Compound; Space group; measured; Method; Result
NO2SrTa; P-1; NO2SrTa (perovskite, I4/mcm): optical gap 2.1 eV (powder, from absorption onset wavelength, diffuse reflectance); HSE; calculated band gap Eg 4.70 eV
MnMo2O4; P2/m; -; r2SCAN+U; magnetization M 0.00 μ_B/atom
Ca2S4Si; Ama2; -; r²SCAN; mean atomic volume 22.7 Å³ per atom
Ba2CrNbO6; R3m; -; r²SCAN; mean atomic volume 13.8 Å³ per atom